Simulation summary

formula, symmetry, system, functional, remark, result
AuCuAl2, P-3m1, -, EAM (force field), -, elastic constant C11 90.09 GPa; elastic constant C12 104.7 GPa; elastic constant C13 85.43 GPa; elastic constant C33 118.7 GPa; elastic constant C44 31.14 GPa
AlCo2Mo, "P4/mmm, tetragonal", -, GGA-PBEsol, doubtful: the cell is unstable against strain in DFT, elastic constant C11 410.8 GPa; elastic constant C12 119.5 GPa; elastic constant C13 156.3 GPa; elastic constant C33 330.4 GPa; elastic constant C44 102.4 GPa
PbCdSeTe, "P3m1, trigonal", -, GGA-PBE, doubtful: the cell is unstable against strain in DFT, elastic constant C11 42.04 GPa; elastic constant C12 20.43 GPa; elastic constant C13 18.02 GPa; elastic constant C33 40.29 GPa; elastic constant C44 -7.09 GPa
PtTi, Pm-3m, on the lattice of NiTi, EAM (force field), -, elastic constant C11 242.9 GPa; elastic constant C12 292.9 GPa; elastic constant C44 104.4 GPa
lanthanum lutetium oxide, "P3m1, trigonal", -, SevenNet-l3i5+D3(BJ) (machine-learned potential), doubtful: the cell is unstable against strain in DFT, elastic constant C11 201.7 GPa; elastic constant C12 150.4 GPa; elastic constant C13 84.68 GPa; elastic constant C33 150.2 GPa; elastic constant C44 64.18 GPa
ReSc2O5, "P4/n, tetragonal", -, GGA-PBEsol, doubtful: the cell is unstable against strain in DFT, elastic constant C11 266.1 GPa; elastic constant C12 139.9 GPa; elastic constant C13 85.01 GPa; elastic constant C33 264.9 GPa; elastic constant C44 -231.8 GPa
ZnPbSeTe, "R3m, rhombohedral", -, GGA-PBEsol, doubtful: the cell is unstable against strain in DFT, elastic constant C11 46.70 GPa; elastic constant C12 30.59 GPa; elastic constant C13 28.41 GPa; elastic constant C33 56.65 GPa; elastic constant C44 -14.20 GPa
TaNb3CN3, R3m, -, MACE-MPA-0 (machine-learned potential), -, elastic constant C11 321.1 GPa; elastic constant C12 317.8 GPa; elastic constant C13 278.7 GPa; elastic constant C33 381.3 GPa; elastic constant C44 -75.11 GPa